- gallium selenide (GaSe) (Iba2, No. 45), (0 1 0) face: r2SCAN+rVV10 IP 5.50 eV [experiment: GaSe (phase not stated): ionisation energy 5.4 eV]
- VSiO3 (0001) (R-3, No. 148): r2SCAN meta-GGA IP 3.03 eV
- Mg3ZnO4 (I4/mmm), (100) surface: r2SCAN meta-GGA IP 4.82 eV
- Th3Sb3As (11-20) (R3c, No. 161): r2SCAN+rVV10 IP 4.84 eV
- vanadium monosulfide (VS) (P63/mmc, No. 194), (10-10) face: r2SCAN meta-GGA IP 4.92 eV
- GaTi2TaO8 (Pc), (010) surface: r2SCAN meta-GGA IP 7.55 eV
- MnSn(PO4)2 (0 1 0) (P21/m, No. 11): r2SCAN+U IP 6.90 eV
- SrMgZr2N4 (01-18) (R-3m, No. 166): r2SCAN meta-GGA IP 3.51 eV